free pair of neutral rhenium and lead atoms, lowest electronic state found, head-on collision, by centre-of-mass energy by scalar-relativistic r2SCAN (remark: not checked against measurements; lacks spin-orbit coupling, which matters here) → distance of closest approach (at 1 eV) 2.072 Å, distance of closest approach (at 3 eV) 1.987 Å, distance of closest approach (at 10 eV) 1.814 Å, distance of closest approach (at 30 eV) 1.585 Å, distance of closest approach (at 100 eV) 1.296 Å